Calculated properties

[TASK] oxygen vacancy (V_O) close to the interface between amorphous La2O3 and amorphous HfO2, 5.8 Å into the amorphous La2O3 from interface 2, at a site bonded to 4 La (remark: one site in one model; includes a wider rearrangement of the stack; not converged with the cell's size; the same calculation in HSE06 missed its lab check): trap energy ET − EV for the +1/0 transition, with respect to the a-La2O3 valence band = 3.75 eV
[PBEsol on HSE06 geometries] beta-Ga2O3, indium substituting for gallium adjacent to beryllium substituting for gallium, charge +1, spin 1, on the Ga site with 4 O at a mean 1.84 Å and the Ga site with 6 O at a mean 2.00 Å, about C1 symmetry: summed spin population Σρ(Be) = -0.01 electrons, summed spin population Σρ(Ga) = -0.03 electrons, summed spin population Σρ(In) = 0.00 electrons, summed spin population Σρ(O) = 2.04 electrons
[ωB97M-V//ωB97X-D3(BJ)] gas-phase dissociation Fe(acac)3⁻ → Fe(acac)2⁻ + acac, acac: acetylacetonato (remark: not checked against measurements; spin-contaminated): 0 K dissociation energy = 3.98 eV
[r²SCAN] HfSiO4 (space group I41/amd), phosphorus substituting for silicon adjacent to phosphorus substituting for silicon, charge 0, C1 symmetry, local vibrational mode: the only one (remark: its lab check passed, but had no case like this; the structure may be metastable in r2SCAN; may lie within the host's longitudinal optical band): change in harmonic vibrational frequency on ¹⁸O labelling of one ¹⁶O lying 1.53 Å from the P of the defect = -8.9 1/cm
[PBEsol on HSE06 geometries] cassiterite (SnO2), zinc substituting for tin adjacent to nitrogen substituting for oxygen, charge -2, spin 1/2, about C2v symmetry, nucleus: Zn with 1 N at 2.06 Å and 5 O at 2.06 to 2.14 Å, part of the defect, 2.06 Å from the atom with the most spin (remark: the sign means little, as η is near 1): eQV_zz/h (⁶⁷Zn) = 14.6 MHz
[LAK ΔSCF on r2SCAN geometries] amorphous In-Ga-O with In:Ga = 1:5, random atom, defect-free (remark: not checked against measurements; a learned potential made the glass): average O 1s binding energy shift of 64 sites with respect to the O average in the defect-free film = -0.02 eV, minimum ΔEB(O 1s) over 64 sites, referenced to the mean for O in the defect-free film = -0.87 eV, ΔBE(O 1s) relative to the O mean in the defect-free film (max of 64 sites) = 0.97 eV, 1σ spread of the O 1s core-level binding-energy shift over 64 sites = 0.38 eV, site-averaged O 1s CLS in 3-fold gallium coordination (37 sites, site BE minus mean O BE in the defect-free film) = 0.07 eV, O 1s core-level binding energy shift relative to the O average in the defect-free film, averaged over the 21 sites bonded to 1 In and 2 Ga = -0.13 eV
[r2SCAN ΔSCF on r2SCAN+rVV10 geometries] pristine Co(0001), Ru atom (bonded to 6 C, and to 4 Co of the surface) of intact adsorbed RuCp2, coverage 1.19 per nm² (remark: its lab check passed, but had no case like this; partly dissociated, with a bond stretched by over 18%; its calibration, in a metal, may not carry over; at best metastable, as a reacted form is lower; about the mean of a spin-split line; less sure for a transition metal in a compound): BE(Ru 3d5/2) relative to the Fermi edge with single-line experimental calibration = 279.66 eV
[DD-r2SCAN] quartz (SiO2) (space group P3221), hydrogen interstitial defect adjacent to nitrogen substituting for oxygen, net spin 1 μB at charge -1 and 0 μB at charge -2, in a metastable form at charge -2 (remark: one charge is never the lowest (negative U); the pair isn't bound at some charges; one vibration describes it poorly; from an extrapolated curve; such values missed their lab check): Huang–Rhys factor in charge state -2, starting from the geometry of charge state -1 = 80
[rev-vdW-DF2] bare (100)-oriented ZrN surface, ordered monolayer of the phosphonic acid C6H7O3P (R-PO(OH)2 → RPO3H* + ½ H2, R = phenyl), 3.82 molecules per nm², 2 per cell (remark: this kind of calculation missed its lab check; such changes were mostly too negative): Φ_coated − Φ_uncoated = -0.02 eV
[r2SCAN-D4//ωB97X-D3(BJ)] product complex of the gas-phase silylation Hf(N(CH3)2)3Cp + SiH4 → Hf(N(CH3)2)2(SiH3)Cp + HN(CH3)2, singlet (remark: not checked against measurements): ΔH(298 K) relative to separated reactants = 43.4 kJ/mol
[HSE06 on r2SCAN geometries] amorphous indium gallium zinc oxide with an atomic ratio of In:Ga:Zn = 2:3:1, O atom (bonded to 2 In and 1 Ga; 3.10 Å from the defect) at interstitial H (charge +1; as a hydroxyl; nearest metals Ga at 2.4 Å, Ga at 2.5 Å, Ga at 2.9 Å, Ga at 2.9 Å and In at 3.4 Å) (remark: such values missed their lab check; a learned potential made the glass): NQCC C_Q for ¹⁷O = 4.53 MHz
[r2SCAN (VASP)] C (space group Fd-3m), Cu in an interstitial site at the intrinsic (111) stacking fault, charge +1, relative to its lowest site in the bulk (remark: not checked against measurements): segregation energy at a site with 6 carbon neighbours, 1.1 Å from the fault centre = -1.180 eV, segregation energy at a site with 6 carbon neighbours, 2.6 Å from the fault centre = 0.069 eV, segregation energy at a site with 10 carbon neighbours, 2.9 Å from the fault centre = 0.043 eV, segregation energy at a site with 10 carbon neighbours, 3.3 Å from the fault centre = 0.000 eV, segregation energy at a site with 10 carbon neighbours, 5.0 Å from the fault centre = 0.022 eV, segregation energy at a site with 10 carbon neighbours, 9.4 Å from the fault centre = 0.019 eV
[harmonic transition-state theory on rev-vdW-DF2] the reaction Si3H8* → SiH3SiH2SiH2* + H* on Si-terminated NbSi2(10-12) precovered with 7.8 CH3 per nm², 1.53 nm² cell (remark: this method missed its lab check on clean surfaces' barriers; the surface itself rearranges; an adsorbed state may be short-lived; may include a further rebuilding of the surface; getting through the layer probably has a higher barrier): log10 of the reverse reaction rate per site in s⁻¹ at unit coverages and 300 °C = 11.1
[HSE06+rVV10 on r2SCAN+rVV10 geometries] Sc/1H-MoTe2 free-standing monolayer with one Te2 double vacancy, both Te atoms of a column removed (one Sc atom), where it lands, in a periodic sheet of 61 atoms: HOMO energy referenced to vacuum at the atom-bearing face = -4.93 eV, E_LUMO vs. vacuum level on the side with the atom = -3.79 eV
[r2SCAN+rVV10] a single Na adatom on Mo(100) (remark: this method missed its lab check on metal adatoms; the slab's magnetism may be an artefact): adatom adsorption energy, E_ads = E(slab+atom) − E(slab) − E(atom) = -2.018 eV
[HSE06-D3(BJ)//r2SCAN+rVV10] H-terminated Ge(110), reaction GeH3SiH3(g) + H* → SiH3* + GeH4(g) (exchange with a surface group; the two bonds swap partners) at a surface Ge atom, 1.36 nm² cell (remark: not checked against measurements): activation energy from the adsorbed state = 2.19 eV, energy of the transition state above the separated reactants = 1.82 eV, reverse barrier from the adsorbed products = 2.37 eV, energetic span of the reaction path, desorption included (largest rise from any state to a later one) = 2.19 eV